Simulation summary

| compound | space group | system | theory | Voronoi spin population of the atom [electrons] | Ns↑ − Ns↓ in the atom's PAW sphere [electrons] | spin-up minus spin-down p occupation in the atom's PAW sphere [electrons] | integrated d spin density inside the atomic PAW sphere [electrons] | f-projected spin magnetization within the atom's PAW sphere [electrons] |
|---|---|---|---|---|---|---|---|---|
| monoclinic ZrO2 | P21/c, No. 14 | osmium dopant on a zirconium site, charge +3, spin 1/2, about C1 symmetry, nucleus: Os with 7 O at 1.82 to 2.20 Å, part of the defect and with the most spin | HSE | 0.662 | 0.037 | 0.007 | 0.666 | -0.010 |